Computed values

SrNiSn3 (Cmmm) | r2SCAN | average Bader charge of Sr: 1.36 e | average Bader charge of Ni: -0.57 e | average Bader charge of Sn: -0.27 e
PuIBrCl (Imm2, No. 44) | r2SCAN+rVV10 | total magnetic moment per atom: 1.25 μB/atom
Y6As2P3Se (C2/m) | r2SCAN | worst-axis ρ0λ: 46.3 ×10⁻¹⁶ Ω m²
CsSeF₆ (R3̄m, No. 166) | r2SCAN | EFG tensor eigenvalue Vzz for F: 20.5 ×10²¹ V/m² | η of the EFG at F: 0.05
KClF₆ (R3̄, No. 148) | r2SCAN shifted to the HSE06 gap | optical absorption edge at 1 μm⁻¹ (direct transitions only): 4.52 eV | computed absorption onset relative to the band gap: 0.03 eV | optical absorption edge at 10 μm⁻¹ (direct transitions only): 4.52 eV | direct-transition absorption coefficient α(589 nm): 0.00 per μm | maximum theoretical PV efficiency for a 0.5-micrometer-thick absorber (direct absorption only): 0.0 %
SrYAgTe3 (Cmcm) | r2SCAN+rVV10 | shear modulus: 13.7 GPa | Young's modulus: 36.9 GPa | negative ratio of transverse to axial strain: 0.35 | mass per unit volume: 6.04 g/cm³ | bulk modulus of elasticity: 41.6 GPa | universal elastic anisotropy index: 12
SrRhZn₃ (C2/m, No. 12) | r2SCAN | color coordinate L*: 80 | CIE a*: 1 | CIE b*: 4 | metric chroma C*ab: 4
Cu₃Ag₂Zn₄ (C2/m, No. 12) | r2SCAN | Cu 3d partial density of states at the Fermi level per eV per Cu atom: 0.075 | Ag 4d partial density of states at the Fermi level per eV per Ag atom: 0.042 | Zn 3d partial density of states at the Fermi level per eV per Zn atom: 0.005
C₁₆H₂₂Cl₆F₂N₂Sn (P1̄, No. 2) | r2SCAN+rVV10 | electron effective mass me* at 5° from a: 1.8 m0 | effective electron mass at 6° to the b* axis: 4.1 m0 | electron effective mass perpendicular to the ab plane: 34 m0
CsHgNpS3 (Cmcm) | r2SCAN+rVV10 | hole mass parallel to the c-axis: 0.77 m0 | hole effective mass along the a axis: 0.85 m0 | hole effective mass along [010]: 40 m0
CuMnIrS₄ (Imma, No. 74) | r2SCAN | number of electrons in occupied 3p states per S atom: 4.6 | centroid of the occupied S 3p PDOS (EF = 0): -4.18 eV
Ca₃Ag (Cmcm, No. 63) | r2SCAN | formation enthalpy: -0.17 eV per atom
Sr₂CdO₂Cl₂ (C2/m, No. 12) | r2SCAN | mh* (6° from a): 2.1 m0 | hole effective mass along [010]: 8.1 m0 | valence-band hole effective mass at an angle of 6° to the reciprocal axis c*: 12 m0
Ba₃La₇Cr₇Ti₃O₃₀ (P1, No. 1) | r2SCAN+U | K0: 186 GPa
RbPb₂NpBr₈ (P2/m, No. 10) | r2SCAN+U | number of electrons in occupied 5f states per Np atom: 4.2 | VBM-referenced center of mass of the occupied Np 5f partial DOS: -0.36 eV | number of electrons in occupied 4p states per Br atom: 5.4 | VBM-referenced center of mass of the occupied Br 4p partial DOS: -2.22 eV
MoOI₂ (C2/m, No. 12) | r2SCAN+U+rVV10 | computed E_gap: 0.00 eV
C₂₀H₁₆MnN₆O₁₀ (P1̄, No. 2) | r2SCAN+rVV10 shifted to the HSE06 gap | refractive index in the long-wavelength limit: 1.76 | electronic dielectric constant: 3.11 | n(589 nm): 1.80 | long-wavelength birefringence: 0.424 | Δn(589 nm): 0.469 | Abbe number: 27
SrCaMnTiO6 (Pma2) | r2SCAN+U shifted to the HSE06 gap | computed absorption onset relative to the band gap: 0.36 eV | optical absorption edge at 10 μm⁻¹ (direct transitions only): 2.86 eV | direct-transition absorption coefficient α(589 nm): 0.030 per μm | maximum theoretical PV efficiency for a 0.5-micrometer-thick absorber (direct absorption only): 12.2 %
La₂PdAgAs₂O₂ (P4̄m2, No. 115) | r2SCAN | number of electrons in occupied 5d states per La atom: 1.4 | centroid of the occupied La 5d PDOS (EF = 0): -3.94 eV | number of electrons in occupied 4f states per La atom: 0.2 | centroid of the occupied La 4f PDOS (EF = 0): -3.00 eV | number of electrons in occupied 4d states per Pd atom: 9.2 | centroid of the occupied Pd 4d PDOS (EF = 0): -3.34 eV
beta-AgVO₃ (Cm, No. 8) | r2SCAN | elastic stiffness constant C46: 8.8 GPa
Cs₂Mg(SCN)₄·2H₂O (C2/c, No. 15) | r2SCAN+rVV10 | elastic stiffness constant C46: 2.7 GPa
C13H14Co (Pc) | r2SCAN+rVV10 | band gap pressure coefficient: -14.0 meV/GPa | computed band gap volume deformation potential: 0.18 eV | computed direct-gap volume deformation potential aV: 0.18 eV | bulk modulus of elasticity: 12.9 GPa
Sr3PdP4 (Immm) | r2SCAN | K/G: 2.00 | longitudinal elastic wave velocity (vl): 4.97 km/s | transverse sound velocity: 2.72 km/s | Debye sound velocity vD: 3.03 km/s | Debye temperature: 311 K | κL,min: 0.69 W/(m K)
Hf(HPO₃)₂ (P3̄, No. 147) | r2SCAN+rVV10 | magnitude of the O quadrupole coupling constant: 5.48 MHz | maximum oxygen nuclear quadrupole resonance (NQR) frequency: 1.64 MHz
Ba₂BiTeO₆ (Fm3̄m, No. 225) | r2SCAN | density of states at the Fermi energy including spin-orbit interaction: 0.20 per eV per atom
Sr3Au4In2 (C2/m) | r2SCAN | worst-axis ρ0λ: 34.7 ×10⁻¹⁶ Ω m²
SnVSe₄ (C2/m, No. 12) | r2SCAN+rVV10 | density of states at the Fermi energy including spin-orbit interaction: 0.60 per eV per atom
Li₄TaVO₆ (C2, No. 5) | r2SCAN+U | spacing between the uppermost valence band and the next one of like spin: 0.00 eV
C₃H₉B₃Cl₉N₃Si₃ (R3c, No. 161) | r2SCAN+rVV10 | EFG tensor eigenvalue Vzz for Si: -6.01 ×10²¹ V/m² | η of the EFG at Si: 0.05 | EFG tensor eigenvalue Vzz for B: 3.10 ×10²¹ V/m² | η of the EFG at B: 0.02 | magnitude of the B quadrupole coupling constant: 3.04 MHz | maximum boron nuclear quadrupole resonance (NQR) frequency: 1.52 MHz
AgNi₆S₈ (R3̄, No. 148) | r2SCAN | K0: 59 GPa
Ca4Bi2S (I4/mmm) | r2SCAN+rVV10 | computed direct gap Eg,dir with spin-orbit coupling included: 0.69 eV
BaSrTe₂ (R3̄m, No. 166) | r2SCAN+rVV10 | average electron effective mass: 0.37 m0